## a-InGaZnO4 cooled at a rate of 270 × 10¹² K/s, In atom (bonded to 5 O and 1 H; to 6 O without the defect; 2.11 Å from the defect) at an O vacancy holding one H (charge +1; as H on metal; the missing O was bonded to 2 In and 2 Zn; nearest metals Zn at 2.0 Å, Zn at 2.0 Å, In at 2.1 Å, Zn at 3.2 Å and Ga at 3.3 Å)
r2SCAN meta-GGA results
remark: such values missed their lab check, which had only other elements; a learned potential made the glass; includes a lasting rearrangement of the glass; the sign means little, as η is near 1
¹¹⁵In NQCC (C_Q): -247 MHz
electric field gradient asymmetry parameter: 0.90